First-principles data

[DFT (r2SCAN)] Y3Au2Zn intermetallic (P4/mmm): R at λ = 450 nm = 39 %, R at λ = 550 nm = 46 %, R at λ = 633 nm = 48 %, R at λ = 650 nm = 49 %
[DFT (r2SCAN)] scandium rhenium carbide Sc5Re2C7 (Cmmm): R at λ = 450 nm = 43 %, R at λ = 550 nm = 42 %, R at λ = 633 nm = 44 %, R at λ = 650 nm = 43 %
[DFT (r2SCAN)] lanthanum nickel rhodium germanide La3Ni2Rh2Ge4 (Immm): R at λ = 450 nm = 47 %, R at λ = 550 nm = 43 %, R at λ = 633 nm = 47 %, R at λ = 650 nm = 49 %
[DFT (r2SCAN)] VMn2Ga5 intermetallic (I4/mmm): R at λ = 450 nm = 52 %, R at λ = 550 nm = 57 %, R at λ = 633 nm = 57 %, R at λ = 650 nm = 56 %
[DFT (r2SCAN)] Sc5CoIn4 intermetallic (P4/mmm): R at λ = 450 nm = 51 %, R at λ = 550 nm = 49 %, R at λ = 633 nm = 45 %, R at λ = 650 nm = 45 %
[DFT (r2SCAN)] WMoCr2 (Fm-3m): R at λ = 450 nm = 59 %, R at λ = 550 nm = 61 %, R at λ = 633 nm = 59 %, R at λ = 650 nm = 59 %
[DFT (r2SCAN)] Ca2Cu2Sn3 intermetallic (C2/m): R at λ = 450 nm = 56 %, R at λ = 550 nm = 57 %, R at λ = 633 nm = 61 %, R at λ = 650 nm = 61 %
[DFT (r2SCAN)] YPb2 intermetallic (Cmcm): R at λ = 450 nm = 56 %, R at λ = 550 nm = 57 %, R at λ = 633 nm = 61 %, R at λ = 650 nm = 63 %
[DFT (r2SCAN)] Sc2Cu (Cmcm): R at λ = 450 nm = 43 %, R at λ = 550 nm = 50 %, R at λ = 633 nm = 50 %, R at λ = 650 nm = 51 %
[DFT (r2SCAN)] Sc4IrZn (F-43m): R at λ = 450 nm = 54 %, R at λ = 550 nm = 61 %, R at λ = 633 nm = 55 %, R at λ = 650 nm = 54 %
[DFT (r2SCAN)] Y6GeP2Se3 (C2/m): R at λ = 450 nm = 26 %, R at λ = 550 nm = 27 %, R at λ = 633 nm = 28 %, R at λ = 650 nm = 28 %
[DFT (r2SCAN)] calcium rhodium phosphide Ca3Rh2P3 (Cmcm): R at λ = 450 nm = 35 %, R at λ = 550 nm = 37 %, R at λ = 633 nm = 43 %, R at λ = 650 nm = 44 %
[DFT (r2SCAN)] zirconium platinum phosphide ZrPt5P (P4/mmm): R at λ = 450 nm = 57 %, R at λ = 550 nm = 54 %, R at λ = 633 nm = 55 %, R at λ = 650 nm = 55 %
[DFT (r2SCAN)] LaYNiIr intermetallic (Amm2): R at λ = 450 nm = 55 %, R at λ = 550 nm = 58 %, R at λ = 633 nm = 57 %, R at λ = 650 nm = 58 %
[DFT (r2SCAN)] Sr2Au4In3Al (P-4m2): R at λ = 450 nm = 63 %, R at λ = 550 nm = 71 %, R at λ = 633 nm = 69 %, R at λ = 650 nm = 68 %
[DFT (r2SCAN)] calcium platinum gallium antimonide Ca2Pt4Ga3Sb (P-4m2): R at λ = 450 nm = 55 %, R at λ = 550 nm = 61 %, R at λ = 633 nm = 68 %, R at λ = 650 nm = 69 %
[DFT (r2SCAN)] Tm2Cu2In (P4/mbm): R at λ = 450 nm = 47 %, R at λ = 550 nm = 51 %, R at λ = 633 nm = 59 %, R at λ = 650 nm = 60 %
[DFT (r2SCAN)] Sc2ZrNi4Si4 (Immm): R at λ = 450 nm = 44 %, R at λ = 550 nm = 50 %, R at λ = 633 nm = 50 %, R at λ = 650 nm = 50 %
[DFT (r2SCAN)] Ca2RhGa3 intermetallic (R-3m): R at λ = 450 nm = 50 %, R at λ = 550 nm = 54 %, R at λ = 633 nm = 59 %, R at λ = 650 nm = 61 %
[DFT (r2SCAN)] La12GeSi6 (Im-3): R at λ = 450 nm = 49 %, R at λ = 550 nm = 56 %, R at λ = 633 nm = 57 %, R at λ = 650 nm = 57 %
[DFT (r2SCAN)] ScNi2In2 (P-3m1): R at λ = 450 nm = 49 %, R at λ = 550 nm = 45 %, R at λ = 633 nm = 49 %, R at λ = 650 nm = 49 %
[DFT (r2SCAN)] Ag5Zn2Al4 (C2/m): R at λ = 450 nm = 72 %, R at λ = 550 nm = 71 %, R at λ = 633 nm = 68 %, R at λ = 650 nm = 67 %
[DFT (r2SCAN)] Rh7Pd intermetallic (Fm-3m): R at λ = 450 nm = 77 %, R at λ = 550 nm = 82 %, R at λ = 633 nm = 83 %, R at λ = 650 nm = 83 %
[DFT (r2SCAN)] BaAgAlSn2 intermetallic (I-4m2): R at λ = 450 nm = 56 %, R at λ = 550 nm = 56 %, R at λ = 633 nm = 55 %, R at λ = 650 nm = 54 %